At the RPBE ΔSCF on r2SCAN+rVV10 geometries level, a C atom (bonded to 2 H and 2 C; one of 2 alike) of intact adsorbed trimethyl(pyrrolidino)silane on Ru(0001)-p(2×2)-O (θ = 1/4, hcp sites) (coverage 0.99 × 10¹⁴ cm⁻²) (remark: its lab check passed, but had no case like this) shows a core-level C 1s binding energy (from the Fermi level, calibrated to one measured line) of 284.66 eV.
According to RPBE ΔSCF on r2SCAN+rVV10 geometries, a C atom (bonded to O and 2 C; one of 4 alike) of gaseous bis(acetylacetonato)zinc (Zn(acac)2) (isolated molecule) (remark: its lab check passed, but lacked some of these elements) has a core-level C 1s binding energy (from the vacuum level, calibrated to one measured line) of 292.20 eV and a core-level C 1s binding-energy shift (relative to C bonded to 4 H in gaseous CH4) of 1.36 eV.